According to transition-state theory on HSE06-D3(BJ)//r2SCAN+rVV10 with a ωB97M-V cluster correction, the etch step (*O)Si(OH)3 + H2O(g) + H2O(g) → *OH + H2O(g) + Si(OH)4(g) (H2O breaking the last Si-O back bond, with a second H2O as the proton's relay; once the site has reacted with 2 H2O) on amorphous SiO2 with 1.4 free OH per nm² (at the Si that starts bonded to O at 1.62, O at 1.63, O at 1.63 and O at 1.64 Å, whose 1.64 Å bond breaks, 1.45 nm² cell) (remark: r2SCAN+rVV10 missed its lab check on barriers; a higher saddle may lie on the way; one patch of a glass that a learned potential made; one site of one small amorphous model; the barrier may be largely the molecule's release from another site; the products lie above the transition state; the surface is metastable, as it has a lower form) has a log10 of the rate constant of crossing the barrier in s⁻¹ (from the adsorbed state, 25 °C) of -25.5, a log10 of the rate constant of crossing the barrier in s⁻¹ (from the adsorbed state, 250 °C) of -8.9 and a log10 of the rate constant of crossing the barrier in s⁻¹ (from the adsorbed state, 600 °C) of -0.1.